Crystal & Space group & Case & Functional & Remark & Energy difference ΔE with respect to the P$\bar{4}$m2 ordered configuration [meV/atom] \\
\hline
CuPt-ordered Ga$_{2}$PAs & R3m & - & GFN1-xTB (tight binding) & - & 3.197 \\
tetragonal TiSi$_{3}$O$_{8}$ & P$\bar{4}$m2 & Pmm2 site ordering & r2SCAN & - & 0.000 \\
orthorhombic Sc$_{2}$Ru$_{3}$Cu$_{3}$C$_{2}$ & Pmmm & - & revPBE & doubtful: it includes the strain energy of another functional's geometry & 0.862 \\
AlGaP2 & F-43m & - & PBE & - & -0.673 \\
CuPt-ordered AlGaAs$_{2}$ & - & - & PBEsol & - & -1.011 \\
InGaSb2 & F-43m & - & PBEsol & - & 5.755 \\
rhombohedral Al$_{2}$AsSb & R3m & - & RPBE & doubtful: it includes the strain energy of another functional's geometry & 5.639 \\
SnGe3 & P-4m2 & Pmm2 order & PET-OMat-S (machine-learned potential) & - & -0.149 \\
orthorhombic Rb$_{3}$K$_{3}$Ag$_{2}$O$_{2}$ & Pmmm & - & PBE0 & doubtful: it includes the strain energy of another functional's geometry & -2.058 \\
orthorhombic Al$_{2}$PAs & Ima2 & - & HSE06 & doubtful: it includes the strain energy of another functional's geometry & 0.763 \\
cubic Mg$_{2}$SSe & F$\bar{4}$3m & - & HSE06 & doubtful: it includes the strain energy of another functional's geometry & 2.382 \\
cubic GaAlSb$_{2}$ & F$\bar{4}$3m & - & PW91 & doubtful: it includes the strain energy of another functional's geometry & -0.738 \\
Ca6As2Cl3Br3 & Pmmm & - & PBE0 & doubtful: it includes the strain energy of another functional's geometry & 2.628 \\
ZrHf3O8 & C2/m & - & PBE & - & 0.325 \\
cubic AlInSb$_{2}$ & F$\bar{4}$3m & - & HSE06 & doubtful: it includes the strain energy of another functional's geometry & 7.877 \\
orthorhombic SnSi$_{3}$Ge$_{4}$ & I2$_{1}$2$_{1}$2$_{1}$ & - & MACE-MPA-0 (machine-learned potential) & - & 0.962 \\
monoclinic Zr$_{3}$HfO$_{8}$ & C2/c & - & r2SCAN & doubtful: it includes the strain energy of another functional's geometry & -0.437 \\
orthorhombic CdZnS$_{2}$ & Ima2 & - & MACE-MPA-0 (machine-learned potential) & - & 7.839 \\
orthorhombic Cs$_{2}$Sn$_{2}$Cl$_{3}$Br$_{3}$ & Pmmm & - & PW91 & doubtful: it includes the strain energy of another functional's geometry & -2.891 \\